r2SCAN meta-GGA predicts that tetragonal WNbO₄ in I4₁md has a lattice constant a of 6.926 Å and a lattice constant c of 5.719 Å.
DFT (PBEsol) gives the monoclinic HfCu₂S₂Se (001) surface in C2/m (t_film = 13.3 Å) a calculated band gap of 0.45 eV.
PET-OMat-S (machine-learned potential) predicts that Ru3Al5 in P4/mmm has a volume of 13.9 Å³/atom.
DFT (PBEsol) gives the hexagonal ordered AlP₀.₅As₀.₅ (112̄0) surface in P6̄m2 (t_film = 7.3 Å) a mean distance to the nearest neighbour of 2.486 Å, a distance between the film's outermost nuclei of 6.979 Å and a shortest distance between two atoms of 2.456 Å.